DFT results

Crystal  Space group  Functional  Result
Na3ScO3  Pm-3m  LDA  formation energy per atom -2.31 eV atom⁻¹
antiperovskite Co3InN  -  BEEF-vdW  average DOS within approximately ±0.2 eV of the Fermi level 0.569 states/eV per atom; spin polarisation in the vicinity of the Fermi level -43.86 %; maximum local spin moment 0.985 μ_B
CsCdBi  P4/nmm  PBEsol  lowest ω_opt(Γ) (< 0 if imaginary) 22.72 cm-1
Nb6IrPd  I4/mmm  r2SCAN+SOC  formation energy per atom -0.22 eV atom⁻¹